DFT results

Calculations on Pt3Au in Pm-3m with DFT (PBEsol) yield a N(E) within ~0.4 eV of E_F of 1.052 states/eV per atom, a G_H of 65.04 GPa, a Young's modulus (Voigt–Reuss–Hill average) of 180.1 GPa, a VRH Poisson's ratio of 0.385, a longitudinal sound speed in the polycrystalline material of 4.062 km/s and a polycrystalline transverse sound velocity of 1.758 km/s.

Calculations on orthorhombic Hf2N3Ti in Immm, #71 with r²SCAN+rVV10 yield a N(E) within ~0.2 eV of E_F of 0.376 states/eV per atom.

Calculations on monoclinic ordered InAl0.5Ga0.5O3 in Cm, #8 with DFT (PBEsol) yield a density of 6.175 g/cc, an average nearest-neighbor distance of 1.927 Å, a lattice constant b of 3.168 Å, a lattice constant c of 5.978 Å, a cell angle beta (conventional cell) of 96.86 degrees and a mean interatomic distance between gallium and its 4 nearest neighbouring atoms of 1.881 Å.

With DFT (PBE), we obtain for an orthorhombic BiGaZr2(010) slab in Amm2, #38 (film thickness 7.8 Å) (remark: doubtful: it includes the strain energy of another functional's geometry) a surface formation energy of 1.33 J/m².

Calculations on trigonal Al2Ga3N6Sc in P3m1, #156 with DFT (LDA) yield an a of 3.180 Å and a lattice constant c of 15.44 Å.

Calculations on the (11-20) surface of Sn4C3Ge in R3m (9.4 Å film) with DFT (PBE) (remark: doubtful) yield a N(E) within ~0.2 eV of E_F of 0.176 states/eV per atom.

Calculations on an isolated sheet of rhombohedral ordered GaSe0.5S0.5 in R3m, #160 (3-layer-thick film) with r²SCAN+D3(BJ) (remark: doubtful) yield an electron affinity (EA) of 4.27 eV.

Calculations on a Bi substitutional on W (Bi_W) in monoclinic TaTiW2 in P2/m, #10 (dopant: Bi, 25%) with DFT (PBEsol) yield an a of 2.842 Å, a lattice constant b of 4.469 Å, a lattice constant c of 5.486 Å, an average distance from the dopant site to its 14 nearest neighbors of 3.011 Å and a relative change in mean atomic volume of 6.011 %.

With hybrid DFT (HSE06), we obtain for tetragonal AgLaO7Ta2 in I-4m2, #119 a calculated largest E_g near the Fermi energy of 2.720 eV and a calculated occupied-unoccupied gap of 2.720 eV.

With DFT (r2SCAN), we obtain for a neutral missing Ru atom (V_Ru) in hexagonal MoRu in P-6m2, #187 (36-site supercell) a N(E) within ~0.4 eV of E_F of 0.921 states/eV per atom.

Calculations on P substituting for O in rutile SnO2 in P42/mnm (under +2% of biaxial strain in the (001) plane, 1 in 16) with DFT (PBEsol) yield a substitutional energy of 6.07 eV.

Calculations on substitutional Re (Re_Fe) in bcc Fe (site fraction 1/32) with MACE-MPA-0 (machine-learned potential) yield a substitutional energy of 0.13 eV.

Calculations on a W substitutional on Mo (W_Mo) in trigonal MoN2Nb in P-3m1, #164 (site fraction 1/8) with DFT (PBE) (remark: doubtful: it includes the strain energy of another functional's geometry) yield a substitutional energy of 0.45 eV.

Calculations on the (100) surface of SnSi2Ge3 in I-4m2 (4.1 Å film, hydrogen-capped) with DFT (PBEsol) yield a calculated energy band gap of 1.38 eV.

Calculations on a (10-10) surface slab of N3Nb2Ta (thickness ≈ 7 Å, indexed as {11-20} in the underlying hexagonal cell) with DFT (PBE) yield a work function of 4.18 eV.

With DFT (PBE), we obtain for a sheet of Al2Cl5F an average nearest-neighbor distance of 2.164 Å, a geometric thickness (center to center of the outermost atoms) of 2.841 Å, an a of 6.020 Å, a lattice constant b of 9.843 Å, a mean interatomic distance between chlorine and its 2 nearest neighbouring atoms of 2.340 Å and a mean interatomic distance between fluorine and its 2 nearest neighbouring atoms of 1.876 Å.